Calculated properties

Within r2SCAN ΔSCF on r2SCAN+rVV10 geometries, a C atom (in C5H5O3Ru; bonded to H, O and 2 C; one of 2 alike) of the adsorbed product of the step O-Ru(C5H5)* + O3 → O-Ru(C5H5O3)* (earlier: RuCp2 binds at O-H and loses Cp as CpH) on (101)-oriented α-cristobalite SiO2 with a single-silanol surface concentration of 4.9 × 10¹⁴ cm⁻² (adsorption density 0.61 nm⁻²) (remark: its lab check passed, but had no case like this; the product may have lower forms) is found to have a core-level C 1s binding energy (from the vacuum level of the adsorbate-free surface, calibrated to one measured line) of 292.02 eV.